Computed values

Within RPBE, a Si dangling bond (backed by two O and one Si) near the interface of SiO2 on Si0.75Ge0.25(110) strained to Si (1.4 Å into the amorphous SiO2 from interface 1, total charge 0, reaction: Si-H + H2O → Si-OH + H2) (remark: one path at one site in one model; the products have a lower arrangement; not checked against measurements) is found to have an E_final − [E(isolated neutral passivated site) + E(H2O, gas)] of 0.42 eV.

an interfacial Si dangling bond (O₂Si back-bonds) at the Si(110)/SiO2 interface (1.4 Å into the amorphous SiO2 from interface 1, total charge 0, reaction: Si-H + H2O → Si-OH + H2) was studied in HSE06 (remark: one path at one site in one model; the products have a lower arrangement; not checked against measurements), where its E_final − [E(isolated neutral passivated site) + E(H2O, gas)] equals -0.26 eV.